Computed values

Task: estimate the r²SCAN result for Pd3Pt2Au3 (Immm, orthorhombic).
Answer: PDOS(E_F) of palladium 4d orbitals per eV per atom of Pd 1.15, PDOS(E_F) of platinum 5d orbitals per eV per atom of Pt 1.46 and PDOS(E_F) of gold 5d orbitals per eV per atom of Au 0.32

Task: estimate the r2SCAN shifted to the HSE06 gap result for Li2TaNbO6 (R3).
Answer: n_⊥c (λ = 589 nm) 2.21 and refractive index along the c axis at 589 nm 2.15

Task: estimate the r²SCAN result for Mn2Ni3Ir3 (Pmmm, orthorhombic).
Answer: bare plasma frequency ω_pl 4.30 eV, rms band velocity at the Fermi level 3.20 ×10⁵ m/s, resistivity–mean free path product (ρλ) 9.74 ×10⁻¹⁶ Ω m², minimum unscreened plasma frequency 3.00 eV, ħω_p (max) 4.91 eV and product of bulk resistivity and mean free path (ρ_0λ) along the optimal axis 7.71 ×10⁻¹⁶ Ω m²

Q: What does r²SCAN give for K3ScGe2O7 (P63/mmc)?
A: The formation energy from the elements is -2.32 eV atom⁻¹.

Task: estimate the r2SCAN+rVV10 result for VS2 (R3m).
Answer: bandgap pressure coefficient α_P -100 meV/GPa, calculated dE_g/d ln V 3.46 eV, calculated dE_g^dir/d ln V -0.67 eV, logarithmic derivative of the magnetic moment with respect to volume 0.39 and bulk modulus B 34.6 GPa

Task: estimate the r²SCAN result for NbNi4Pd (F-43m, cubic).
Answer: interband imaginary permittivity ε″ at 3 eV 17 and interband imaginary permittivity ε″ at 5 eV 7.7

Task: estimate the r²SCAN result for LaTa2Al4 (I4/mmm).
Answer: interband imaginary permittivity ε″ at 3 eV 14 and interband imaginary permittivity ε″ at 5 eV 9.9

Task: estimate the r2SCAN+U+rVV10 result for KYCoBr6 (C2, monoclinic).
Answer: hole mass along the b-axis 7.4 mₑ, hole effective mass along [100] 9.0 mₑ and effective hole mass along the crystallographic c axis 31 mₑ

Task: estimate the r2SCAN+rVV10 result for RbAg2Cl3 (Immm, orthorhombic).
Answer: volume 25.7 Å3/atom

Task: estimate the r2SCAN+rVV10 result for Rb3TaPoSe3 (R3m).
Answer: Bader partial charge averaged over Rb sites 0.80 e, Bader partial charge averaged over Ta sites 1.74 e, Bader partial charge averaged over Po sites -1.01 e and Bader partial charge averaged over Se sites -1.04 e

Task: estimate the r2SCAN+SOC result for Rb2MgI2Cl2 (I4/mmm, tetragonal).
Answer: spin splitting of the valence band 0.00 meV, linear-in-k valence-band spin-splitting parameter 0.00 eV Å, SOC-induced conduction-band spin splitting 0.00 meV and conduction-band spin-splitting constant α 0.00 eV Å

Q: What does r²SCAN give for La2Ni5Si3 (Ibam, orthorhombic)?
A: The volume is 16.0 Å3/atom.

Task: estimate the r²SCAN result for CaCo2Ga (P6_3/mmc, hexagonal).
Answer: DOS at E_F 0.36 per eV per atom

Q: What does r²SCAN give for MnNiRuGa (F-43m, cubic)?
A: The formation energy from the elements is -0.34 eV atom⁻¹.

Q: What does r²SCAN give for Ba2Pt2Cu (Immm, orthorhombic)?
A: The formation energy from the elements is -0.65 eV atom⁻¹.

Task: estimate the r2SCAN shifted to the HSE06 gap result for Tb2OSeF2 (P6_3/m, hexagonal).
Answer: static refractive index n(0) 2.12, high-frequency dielectric constant 4.51, refractive index at 589 nm 2.19, Δn (long-wavelength limit) 0.104, 589 nm birefringence 0.126 and constringence 23

Task: estimate the r2SCAN+rVV10 result for Sr2Sn2Bi (Cmmm, orthorhombic).
Answer: ε′(633 nm) 9.8 and imaginary dielectric function ε_2(633 nm) 16

Task: estimate the r2SCAN+rVV10 result for CsLiPuCl5 (C2/c).
Answer: energy above the hull (EAH) 53 meV per atom, cohesion energy 3.92 eV atom⁻¹, density ρ 3.64 g cm⁻³ and heat of formation with spin-orbit effects included -2.326 eV atom⁻¹

Task: estimate the r2SCAN+rVV10 result for C6H5Cu2N5 (P2_1/c, monoclinic).
Answer: calculated band gap E_g 1.80 eV

Task: estimate the r²SCAN result for PdInSb (P4_2/mmc, tetragonal).
Answer: calculated E_g^SOC 0.00 eV

Q: What does r²SCAN give for Y2RhSi2 (P4/mbm, tetragonal)?
A: The mean atoms-in-molecules (AIM) basin volume for Y is 15.4 Å^3, the mean atoms-in-molecules (AIM) basin volume for Rh is 24.2 Å^3 and the mean atoms-in-molecules (AIM) basin volume for Si is 20.3 Å^3.

Q: What does r²SCAN give for cobalt(II) telluride (P6_3/mmc, hexagonal)?
A: The R(450 nm) is 44 %, the R(550 nm) is 48 %, the R(633 nm) is 51 % and the R(650 nm) is 51 %.

Task: estimate the r²SCAN result for skinnerite (Cu3SbS3).
Answer: mean atoms-in-molecules (AIM) basin volume for Cu 13.8 Å^3, mean atoms-in-molecules (AIM) basin volume for Sb 23.6 Å^3 and mean atoms-in-molecules (AIM) basin volume for S 22.7 Å^3

Task: estimate the HSE result for SbNS (P2_1/c, monoclinic).
Answer: calculated band gap E_g 1.94 eV